Simulation summary

1. non-crystalline InGaZnO4, Zn atom (bonded to 4 O at 1.92 to 2.08 Å), defect-free, melt-quenched sample 3: LAK on r2SCAN geometries (remark: such values missed their lab check; a learned potential made the glass) quadrupole coupling C_Q of ⁶⁷Zn 25.1 MHz